Computed values

formula	space group	system	functional	result
Ba8PdAgAu2	P2/m	197Au Mössbauer spectrum	r²SCAN	quadrupole splitting (QS) at the Au site 0.60 mm/s; EFG V<sub>zz</sub> (Au) 5.23 ×10²¹ V/m²; EFG asymmetry parameter η at the Au site 0.70
RbAuTe4	C2/c	197Au Mössbauer spectrum	r2SCAN+rVV10	quadrupole splitting (QS) at the Au site 3.00 mm/s; EFG V<sub>zz</sub> (Au) 28.2 ×10²¹ V/m²; EFG asymmetry parameter η at the Au site 0.18
Pt2AuB2	I4/mmm	197Au Mössbauer spectrum	r²SCAN	quadrupole splitting (QS) at the Au site 1.71 mm/s; EFG V<sub>zz</sub> (Au) 16.1 ×10²¹ V/m²; EFG asymmetry parameter η at the Au site 0.00
La<sub>2</sub>Au<sub>2</sub>Ga<sub>3</sub>	C2/m	197Au Mössbauer spectrum	r²SCAN	quadrupole splitting (QS) at the Au site 1.11 mm/s; EFG V<sub>zz</sub> (Au) 9.93 ×10²¹ V/m²; EFG asymmetry parameter η at the Au site 0.60
C15 NpIr<sub>2</sub>	-	193Ir Mössbauer spectrum	r²SCAN	quadrupole splitting (QS) at the Ir site -3.96 mm/s; EFG V<sub>zz</sub> (Ir) -25.7 ×10²¹ V/m²; EFG asymmetry parameter η at the Ir site 0.00
Sc<sub>2</sub>AuSi<sub>2</sub>	C2/m	197Au Mössbauer spectrum	r²SCAN	quadrupole splitting (QS) at the Au site 1.61 mm/s; EFG V<sub>zz</sub> (Au) 14.5 ×10²¹ V/m²; EFG asymmetry parameter η at the Au site 0.51
BiSnIrO6	P-31c	193Ir Mössbauer spectrum	r²SCAN	quadrupole splitting (QS) at the Ir site -0.14 mm/s; EFG V<sub>zz</sub> (Ir) -0.88 ×10²¹ V/m²; EFG asymmetry parameter η at the Ir site 0.19
Ba<sub>5</sub>PdAu	C2/c	197Au Mössbauer spectrum	r²SCAN	quadrupole splitting (QS) at the Au site -3.21 mm/s; EFG V<sub>zz</sub> (Au) -30.0 ×10²¹ V/m²; EFG asymmetry parameter η at the Au site 0.23
HfIrGa<sub>2</sub>	Cmcm	193Ir Mössbauer spectrum	r²SCAN	quadrupole splitting (QS) at the Ir site 2.83 mm/s; EFG V<sub>zz</sub> (Ir) 17.5 ×10²¹ V/m²; EFG asymmetry parameter η at the Ir site 0.56
LaZrIr	P4/nmm	193Ir Mössbauer spectrum	r²SCAN	quadrupole splitting (QS) at the Ir site 3.13 mm/s; EFG V<sub>zz</sub> (Ir) 20.3 ×10²¹ V/m²; EFG asymmetry parameter η at the Ir site 0.00
NiAuZn<sub>3</sub>	P2<sub>1</sub>/m	197Au Mössbauer spectrum	r²SCAN	quadrupole splitting (QS) at the Au site -0.52 mm/s; EFG V<sub>zz</sub> (Au) -4.66 ×10²¹ V/m²; EFG asymmetry parameter η at the Au site 0.52
Ba3AgAu	P-1	197Au Mössbauer spectrum	r²SCAN	quadrupole splitting (QS) at the Au site -1.14 mm/s; EFG V<sub>zz</sub> (Au) -10.5 ×10²¹ V/m²; EFG asymmetry parameter η at the Au site 0.40
ScIr<sub>4</sub>Zn<sub>8</sub>	I4/mmm	193Ir Mössbauer spectrum	r²SCAN	quadrupole splitting (QS) at the Ir site -4.24 mm/s; EFG V<sub>zz</sub> (Ir) -27.4 ×10²¹ V/m²; EFG asymmetry parameter η at the Ir site 0.06
Sr2Ni3IrAs4	P-4m2	193Ir Mössbauer spectrum	r²SCAN	quadrupole splitting (QS) at the Ir site -1.27 mm/s; EFG V<sub>zz</sub> (Ir) -8.25 ×10²¹ V/m²; EFG asymmetry parameter η at the Ir site 0.00
Ho5Ir2	C2/c	193Ir Mössbauer spectrum	r²SCAN	quadrupole splitting (QS) at the Ir site 3.37 mm/s; EFG V<sub>zz</sub> (Ir) 21.3 ×10²¹ V/m²; EFG asymmetry parameter η at the Ir site 0.39
TiCrIrAl	F-43m	193Ir Mössbauer spectrum	r²SCAN	quadrupole splitting (QS) at the Ir site -0.08 mm/s; EFG asymmetry parameter η at the Ir site 0.00
Ca<sub>3</sub>IrSi<sub>3</sub>	Cmcm	193Ir Mössbauer spectrum	r²SCAN	quadrupole splitting (QS) at the Ir site 4.16 mm/s; EFG V<sub>zz</sub> (Ir) 25.7 ×10²¹ V/m²; EFG asymmetry parameter η at the Ir site 0.54
CaIr<sub>4</sub>In<sub>2</sub>Sn<sub>4</sub>	I-42m	193Ir Mössbauer spectrum	r²SCAN	quadrupole splitting (QS) at the Ir site 1.93 mm/s; EFG V<sub>zz</sub> (Ir) 11.5 ×10²¹ V/m²; EFG asymmetry parameter η at the Ir site 0.74
CaAu2F12	P-4m2	197Au Mössbauer spectrum	r2SCAN+rVV10	quadrupole splitting (QS) at the Au site -1.39 mm/s; EFG V<sub>zz</sub> (Au) -13.1 ×10²¹ V/m²; EFG asymmetry parameter η at the Au site 0.06
AuV2TaN	P4/mmm, #123	197Au Mössbauer spectrum	r²SCAN	quadrupole splitting (QS) at the Au site 1.07 mm/s; EFG V<sub>zz</sub> (Au) 9.84 ×10²¹ V/m²; EFG asymmetry parameter η at the Au site 0.41
AgIr2F11	I4/mcm	193Ir Mössbauer spectrum	r²SCAN	quadrupole splitting (QS) at the Ir site 0.12 mm/s; EFG V<sub>zz</sub> (Ir) 0.74 ×10²¹ V/m²; EFG asymmetry parameter η at the Ir site 0.30
YPd<sub>5</sub>Au<sub>2</sub>	I4/mmm	197Au Mössbauer spectrum	r²SCAN	quadrupole splitting (QS) at the Au site -0.07 mm/s; EFG V<sub>zz</sub> (Au) -0.62 ×10²¹ V/m²; EFG asymmetry parameter η at the Au site 0.00
YIrSi	P4/nmm	193Ir Mössbauer spectrum	r²SCAN	quadrupole splitting (QS) at the Ir site -0.62 mm/s; EFG V<sub>zz</sub> (Ir) -4.05 ×10²¹ V/m²; EFG asymmetry parameter η at the Ir site 0.00
Rh<sub>2</sub>IrAl<sub>3</sub>	P4/mmm	193Ir Mössbauer spectrum	r²SCAN	quadrupole splitting (QS) at the Ir site -0.18 mm/s; EFG V<sub>zz</sub> (Ir) -1.14 ×10²¹ V/m²; EFG asymmetry parameter η at the Ir site 0.00